Calculated properties

crystal & symmetry & case & theory & remark & density of states within about 0.4 eV of the Fermi level [states/eV per atom] \\
\hline
orthorhombic NbS$_8$TaW$_2$ & Imm2 & neutral S vacancy (V$_{S}$) (site 2 of 4), calculated in a cell of 24 atoms & PBE+D3(BJ) & - & 0.250 \\
orthorhombic HfMo$_2$Si$_2$Zr & Pmc2$_1$ & neutral Hf-on-Zr antisite defect (Hf$_{Zr}$), calculated in a cell of 24 atoms & rev-vdW-DF2+U & - & 0.412 \\
tetragonal Co$_2$Nb & I4$_1$/amd & -1% biaxial strain in the (001) plane & DFT (PBE) & - & 1.568 \\
cubic C$_3$NTi$_4$ & Pm$\bar{3}$m & - & DFT (PBE) & - & 0.246 \\
orthorhombic Ba$_3$O$_9$TaTi$_2$ & Cmmm & - & DFT (r2SCAN) & - & 0.195 \\
rhombohedral HfN$_5$Ti$_4$ & R$\bar{3}$m & - & DFT (PBEsol) & - & 0.393 \\
orthorhombic GeSiW & Amm2 & - & DFT (PBE) & - & 0.203 \\
orthorhombic MoSi$_8$Ti$_3$ & Imm2 & - & DFT (PBE) & - & 0.424 \\
tetragonal AgAs$_2$NiSr & I$\bar{4}$m2 & +2% biaxial strain in the (001) plane & DFT (PBEsol) & - & 0.397 \\
vacancy-ordered double perovskite Cl$_6$Cs$_2$W & Fm$\bar{3}$m & O atom occupying a Cl lattice site (O$_{Cl}$), 1-in-24 replacement & DFT (PBEsol) & doubtful & 0.679 \\
orthorhombic AgCa & Cmcm & neutral Ca vacancy (V$_{Ca}$), calculated in a cell of 24 atoms & DFT-LDA & - & 0.523 \\
orthorhombic GeSiTi$_2$ & Pmmm & Ga atom occupying a Si lattice site (Ga$_{Si}$), 12.5% Ga doping & BLYP & - & 0.611 \\